r2SCAN predicts that ZnPt4La2Si3 (space group #115) has a formation energy of -1.13 eV atom⁻¹.